Ca3MgIr3 (Cmcm, #63) by r2SCAN => log moment slope with log volume 1.16, hydrostatic bulk modulus 73.9 GPa
L21 Ir2MnGa by r2SCAN => log moment slope with log volume 0.49, hydrostatic bulk modulus 237 GPa
Cu6MgO8 (Fm-3m) by r2SCAN => log moment slope with log volume 0.49, hydrostatic bulk modulus 148 GPa
Ti2AlSi2 (P4/mbm, #127) by r2SCAN => log moment slope with log volume 2.05, hydrostatic bulk modulus 142 GPa
Ti6CrBi2 (P-62m, #189) by r2SCAN => log moment slope with log volume 3.56, hydrostatic bulk modulus 93.5 GPa
Y6CoBi2 (Imm2, #44) by r2SCAN+rVV10 => log moment slope with log volume 1.04, hydrostatic bulk modulus 58.7 GPa
Cr2Fe3Al3 (Immm, #71) by r2SCAN => log moment slope with log volume 3.25, hydrostatic bulk modulus 94.4 GPa
Sr3Fe2RuO9 (P-3m1) by r2SCAN+U => log moment slope with log volume 0.24, hydrostatic bulk modulus 168 GPa
Ho2Co3Si5 (C2/c, #15) by r2SCAN (remark: 4f moments left out) => log moment slope with log volume 5.68, hydrostatic bulk modulus 151 GPa
V6MnFe (P4/mmm, #123) by r2SCAN => log moment slope with log volume 4.99, hydrostatic bulk modulus 130 GPa
Ba2AgSi (R3m) by r2SCAN+rVV10 => log moment slope with log volume -1.85, hydrostatic bulk modulus 14.4 GPa
TiCoPdCu (P4mm) by r2SCAN => log moment slope with log volume 2.01, hydrostatic bulk modulus 166 GPa
Co2AsP (Pmn2_1, #31) by r2SCAN => log moment slope with log volume 1.97, hydrostatic bulk modulus 178 GPa
MnTi2Se4 (C2/m, #12) by r2SCAN => log moment slope with log volume 0.59, hydrostatic bulk modulus 61.6 GPa
Ca2NiIr3 (R-3m) by r2SCAN => log moment slope with log volume 3.69, hydrostatic bulk modulus 158 GPa
LiY2Si2 (P4/mbm, #127) by r2SCAN => log moment slope with log volume 0.40, hydrostatic bulk modulus 70.2 GPa